Calculated properties

With GGA-PBEsol, we obtain for a single Rh adatom at a triangular-microfacet step edge (B step) on the (0001) face of Hf a distance to the nearest Hf atom (at the step's foot) of 2.46 Å and a magnitude of its Hirshfeld spin moment (at the step's foot) of 0.00 μB.